Calculated properties

| Compound | Symmetry | Method | Average nearest-neighbor distance for chlorine atoms [Å] |
|---|---|---|---|
| ZrCl4 | P2/c | PBE+D3(BJ) | 2.413 |